Computed values

[HSE06 hybrid DFT] Zn2SnO4 (space group P4122), Al on Zn's site, on the 4a site with 6 O neighbours at a mean 2.13 Å: nearest-neighbour Al–O distance, charge state +1 = 1.91 angstrom, Al displacement from the ideal lattice site, charge state +1 = 0.06 angstrom
[r2SCAN meta-GGA] Cu2O (space group Pn-3m), interstitial Al (remark: this charge state isn't settled): nearest-neighbour Al–O distance, charge state +3 = 1.80 angstrom, nearest-neighbour Al–O distance, charge state +1 = 1.78 angstrom
[HSE06 hybrid DFT] GaInO4Zn (space group R3m), aluminum-on-gallium substitution (Al_Ga): nearest-neighbour Al–O distance, charge state 0 = 1.85 angstrom, Al displacement from the ideal lattice site, charge state 0 = 0.00 angstrom
[DD-RSH-CAM] bixbyite In2O3, aluminum in an interstitial position (Al_i): nearest-neighbour Al–O distance, charge state +3 = 1.71 angstrom
[r2SCAN meta-GGA] α-O2Te, aluminum-on-tellurium substitution (Al_Te): nearest-neighbour Al–O distance, charge state -1 = 1.74 angstrom, Al displacement from the ideal lattice site, charge state -1 = 0.50 angstrom, nearest-neighbour Al–O distance, charge state -3 = 1.77 angstrom, Al displacement from the ideal lattice site, charge state -3 = 0.32 angstrom
[DD-RSH-CAM] cubic Sc2O3 (space group Ia-3), Al on Sc's site, on the 8a site with 6 O neighbours at a mean 2.12 Å: nearest-neighbour Al–O distance, charge state +2 = 1.81 angstrom, Al displacement from the ideal lattice site, charge state +2 = 0.31 angstrom, nearest-neighbour Al–O distance, charge state 0 = 1.98 angstrom, Al displacement from the ideal lattice site, charge state 0 = 0.00 angstrom
[r2SCAN meta-GGA] rutile (O2Ti), aluminum-on-titanium substitution (Al_Ti) (remark: this charge state isn't settled): nearest-neighbour Al–O distance, charge state +1 = 1.80 angstrom, Al displacement from the ideal lattice site, charge state +1 = 0.23 angstrom
[DD-RSH-CAM] ordered PbZr0.5Ti0.5O3 (space group R3m), aluminum-on-lead substitution (Al_Pb), on the 3a site with 9 O neighbours at a mean 2.77 Å: nearest-neighbour Al–O distance, charge state +1 = 1.80 angstrom, Al displacement from the ideal lattice site, charge state +1 = 1.51 angstrom, nearest-neighbour Al–O distance, charge state 0 = 1.80 angstrom, Al displacement from the ideal lattice site, charge state 0 = 1.47 angstrom